Computed values

formula; symmetry; measured; theory; remark; result
orthorhombic NiAl; No. 59; -; PET-OMAD-S (machine-learned potential); without LO-TO splitting; maximum zone-center phonon frequency (no LO-TO splitting) 359 cm^-1
trigonal Sn4SiS4Se6; No. 156; -; PET-OMAD-S+D3(BJ) (machine-learned potential); -; lowest optical phonon frequency at Γ (imaginary shown as negative) 18.57 cm^-1
cubic IrAsTe; No. 198; -; DFT (r2SCAN); -; "ν (Hill average) 0.226; longitudinal sound speed in the polycrystalline material 5.134 km s⁻¹; polycrystalline shear wave velocity 3.054 km s⁻¹; θ_D from elastic constants 371.4 K"
CuHg2GaS4; I-42m; -; DFT (PBEsol); without LO-TO splitting; maximum zone-center phonon frequency (no LO-TO splitting) 315 cm^-1
tetragonal NaCa2PO; No. 123; -; MACE-MPA-0+D3(BJ) (machine-learned potential); without LO-TO splitting; maximum zone-center phonon frequency (no LO-TO splitting) 521 cm^-1
monoclinic In4O4I3Br; No. 8; -; DFT-LDA; doubtful: it includes the strain energy of another functional's geometry; heat of formation -1.42 eV atom⁻¹
Al3GaN2As2; Cmm2; -; hybrid DFT (HSE06); -; volume 15.8 Å3/atom
hexagonal ZnTe; No. 181; "ZnTe (phase not stated): band gap = 2.26 eV (300 K, direct; zincblende and wurtzite not distinguished)"; PBEsol+D3(BJ); -; computed E_gap 0.44 eV